| formula | space group | functional | remark | energy of mixing from TaC and TiC in the Fm-3m structure [meV/atom] |
|---|---|---|---|---|
| cubic Ta3TiC4 | No. 221 | SCAN | doubtful: it includes the strain energy of another functional's geometry | -60.30 |